Formula	Symmetry	Functional	Remark	Configurational energy relative to the ordered P4/mmm structure containing 0% unlike pairs [meV atom⁻¹]
TaVIr2	I4mm	r²SCAN	doubtful	10.87